With DFT-PBEsol, we obtain for La2IrO5 (lanthanum iridium oxide) in I-4, No. 82 a mean density of states in a window of roughly ±0.4 eV centred on EF of 0.450 states/eV per atom and a maximum site-projected spin moment of 0.545 Bohr magnetons.

With HISS, we obtain for neutral B at an interstitial site in intermetallic Sc2Pd2Ag in P4/mbm, No. 127 (30 atoms/cell) a mean density of states in a window of roughly ±0.4 eV centred on EF of 0.440 states/eV per atom.

Calculations on FeNbF6 (iron niobium fluoride) in Fm-3m, No. 225 with MS-B86bl yield a mean density of states in a window of roughly ±0.4 eV centred on EF of 0.574 states/eV per atom, a degree of spin polarisation around EF of -100 % and a maximum site-projected spin moment of 3.762 Bohr magnetons.

With MS-B86bl, we obtain for Ge on a lattice site in hcp Al in P6_3/mmc, No. 194 (x_Ge = 3.12%) a mean density of states in a window of roughly ±0.4 eV centred on EF of 0.404 states/eV per atom.

Calculations on Cu3AsSe4 in I-42m, No. 121 with hybrid DFT (HSE06) yield a mean density of states in a window of roughly ±0.4 eV centred on EF of 0.122 states/eV per atom.

Calculations on B-site Te in Cr2B (chromium boride) in I4/mcm, No. 140 (sublattice concentration 1/8) with r2SCAN+SOC yield a mean density of states in a window of roughly ±0.4 eV centred on EF of 0.834 states/eV per atom.

With DFT-PBEsol, we obtain for intermetallic Ag2Zn3Al2 in C2/m, No. 12 a mean density of states in a window of roughly ±0.4 eV centred on EF of 0.305 states/eV per atom.

With hybrid DFT (HSE06), we obtain for antiperovskite MgCo3C in Pm-3m a mean density of states in a window of roughly ±0.4 eV centred on EF of 0.495 states/eV per atom, a degree of spin polarisation around EF of -74.71 % and a maximum site-projected spin moment of 1.887 Bohr magnetons.

Calculations on Cu-site Sc in CaCu2O3 (calcium copper oxide) in Pmmn, No. 59 (x_Sc = 25%) with AM05 (remark: doubtful) yield a mean density of states in a window of roughly ±0.4 eV centred on EF of 0.258 states/eV per atom.

Calculations on a neutral Pt-on-Si antisite in PtGaSi in P4/nmm (24-atom cell) with r2SCAN+rVV10+SOC yield a mean density of states in a window of roughly ±0.4 eV centred on EF of 0.350 states/eV per atom.

Calculations on a neutral Ga-on-Pd antisite in MgPd2Ga in P4/mmm (32-atom cell) with DFT (r2SCAN) yield a mean density of states in a window of roughly ±0.4 eV centred on EF of 0.350 states/eV per atom.

With r2SCAN+SOC, we obtain for a neutral missing Ti atom (6-fold site) in Ti10VSb5 (titanium vanadium antimonide) in C2, No. 5 (32 atoms/cell) a mean density of states in a window of roughly ±0.4 eV centred on EF of 0.909 states/eV per atom.

With DFT (r2SCAN), we obtain for Sc8Sn3GeN2 in Amm2 a mean density of states in a window of roughly ±0.4 eV centred on EF of 0.648 states/eV per atom and an excess enthalpy over a mechanical mixture of I4/mmm Sc4Sn2N and I4/mmm Sc4Ge2N of 11.56 meV per atom.

With DFT-PBEsol, we obtain for a neutral missing Ir atom in intermetallic CaNb2Ir2 in I4/mmm, No. 139 (25 atoms/cell) a mean density of states in a window of roughly ±0.4 eV centred on EF of 0.630 states/eV per atom.

With DFT (r2SCAN), we obtain for Sc-site Pb in ScTe (scandium telluride) in P6_3/mmc, No. 194 (sublattice concentration 1/16) a mean density of states in a window of roughly ±0.4 eV centred on EF of 0.644 states/eV per atom.

Calculations on intermetallic Ba2Ir2AlIn7 in P2/m, No. 10 with hybrid DFT (HSE06) yield a mean density of states in a window of roughly ±0.4 eV centred on EF of 0.270 states/eV per atom and an excess enthalpy over a mechanical mixture of Pmma BaIrIn4 and Pmma BaIrAl4 of -36.04 meV per atom.

Calculations on a neutral missing Bi atom in intermetallic Ca5Bi3 in P6_3/mcm, No. 193 (32 atoms/cell) with HSE12s yield a mean density of states in a window of roughly ±0.4 eV centred on EF of 0.281 states/eV per atom.

With HSE12s, we obtain for a nanosheet of Hf2TaS3Te3 a mean density of states in a window of roughly ±0.4 eV centred on EF of 0.336 states/eV per atom.

With r2SCAN+D3(BJ)-ATM, we obtain for Mo-site Re (site 2 of 2) in WTiMo2S8 (tungsten titanium molybdenum sulfide) in Pmm2, No. 25 (sublattice concentration 1/4) a mean density of states in a window of roughly ±0.4 eV centred on EF of 0.213 states/eV per atom.

With optB88-vdW, we obtain for InGa3AsSb3 in R3m, No. 160 a mean density of states in a window of roughly ±0.4 eV centred on EF of 0.075 states/eV per atom.

Calculations on SbTe5 in P2/m, No. 10 with rVV10 yield a mean density of states in a window of roughly ±0.4 eV centred on EF of 0.452 states/eV per atom.

Calculations on Te-site S in HfPtSe2Te2 in P-3m1, No. 164 (sublattice concentration 1/8) with r2SCAN+rVV10 yield a mean density of states in a window of roughly ±0.4 eV centred on EF of 0.147 states/eV per atom.

Calculations on ScRh3B2 (scandium rhodium boride) in P6/mmm, No. 191 with BEEF-vdW yield a mean density of states in a window of roughly ±0.4 eV centred on EF of 0.453 states/eV per atom.

With hybrid DFT (HSE06), we obtain for Ba5La3S8 (barium lanthanum sulfide) in R-3m, No. 166 a mean density of states in a window of roughly ±0.4 eV centred on EF of 0.283 states/eV per atom.

With DFT (LDA), we obtain for S-site Se in AuAg2S2 (gold silver sulfide) in I4/mmm, No. 139 (sublattice concentration 1/10) a mean density of states in a window of roughly ±0.4 eV centred on EF of 0.219 states/eV per atom.

Calculations on a neutral missing Mo atom in Ba2MoO4 (barium molybdenum oxide) in I4/mmm, No. 139 (35 atoms/cell) with DFT-PBEsol yield a mean density of states in a window of roughly ±0.4 eV centred on EF of 0.314 states/eV per atom.

With HSEsol, we obtain for a neutral Rh antisite on the Sn site in intermetallic RhSn4 in C2/m, No. 12 (30 atoms/cell) a mean density of states in a window of roughly ±0.4 eV centred on EF of 0.355 states/eV per atom.

Calculations on Ti2CSi in P63/mmc with optB88-vdW yield a mean density of states in a window of roughly ±0.4 eV centred on EF of 0.392 states/eV per atom.

Calculations on intermetallic La2FeIn8 in P4/mmm, No. 123 with DFT (r2SCAN) (remark: not the ground state) yield a mean density of states in a window of roughly ±0.4 eV centred on EF of 0.492 states/eV per atom, a degree of spin polarisation around EF of -12.95 % and a maximum site-projected spin moment of 2.661 Bohr magnetons.

Calculations on Sn8Bi2As3P in Pm with DFT (r2SCAN) yield a mean density of states in a window of roughly ±0.4 eV centred on EF of 0.342 states/eV per atom and an excess enthalpy over a mechanical mixture of R-3m Sn4BiP2 and R-3m Sn4BiAs2 of 1.309 meV per atom.

With hybrid DFT (HSE06), we obtain for intermetallic Zn2Al3 in P-3m1, No. 164 a mean density of states in a window of roughly ±0.4 eV centred on EF of 0.318 states/eV per atom.

Calculations on TaCr3Al2C2 (tantalum chromium aluminum carbide) in P3m1, No. 156 with DFT-PBEsol yield a mean density of states in a window of roughly ±0.4 eV centred on EF of 0.741 states/eV per atom.